First-principles data

crystal & space group & functional & result \\
\hline
MgNb2V2O8 & C2, monoclinic & r2SCAN+U & electron mass (at 7° from c) 4.6 m_e; electron mass (at 7° from the normal to the bc plane) 10 m_e \\
K2MnTiS4 & Fddd, orthorhombic & r2SCAN+rVV10 & electron mass (along a) 1.2 m_e; electron mass (along b) 3.3 m_e; electron mass (along c) 39 m_e \\
CaO2 & I4/mmm, tetragonal & r²SCAN & electron mass (in the ab plane) 3.1 m_e; electron mass (along c) 0.68 m_e \\
ZrP2O7 & P21/c & r²SCAN & electron mass (at 9° from a) 1.3 m_e; electron mass (at 9° from the normal to the ab plane) 2.4 m_e; electron mass (along b) 3.2 m_e \\
Sr2O(CN2) & R-3m & r²SCAN & electron mass (in the ab plane) 0.65 m_e; electron mass (along c) 1.6 m_e \\
Rb2CoPu3O12 & R-3m, rhombohedral & r²SCAN & electron mass (in the ab plane) 2.4 m_e; electron mass (along c) 1.2 m_e \\
In2GaI8 & C2/m, monoclinic & r2SCAN+rVV10 & electron mass (at 3° from [101]) 1.6 m_e; electron mass (along b) 2.8 m_e; electron mass (at 28° from c) 11 m_e \\
Cs2CrBr2Cl2 & Cmce & r2SCAN+U+rVV10 & electron mass (along c) 2.2 m_e; electron mass (along b) 3.1 m_e; electron mass (along a) 5.6 m_e \\
Tl3PrSm2Se6 & C2/m, monoclinic & r2SCAN+rVV10 & electron mass (along a) 0.50 m_e; electron mass (along b) 0.52 m_e; electron mass (normal to the ab plane) 4.8 m_e \\
SmGdO2Se & P3m1, trigonal & r²SCAN & electron mass (in the ab plane) 0.72 m_e; electron mass (along c) 0.93 m_e \\
BaZnBe2(BO3)2F2 & P-3 & r²SCAN & electron mass (in the ab plane) 0.59 m_e; electron mass (along c) 0.69 m_e \\
Ba3Zn6Si4TeO20 & C2/m, monoclinic & r²SCAN & electron mass (along b) 0.44 m_e; electron mass (at 2° from the normal to the ab plane) 0.46 m_e; electron mass (at 2° from a) 0.48 m_e \\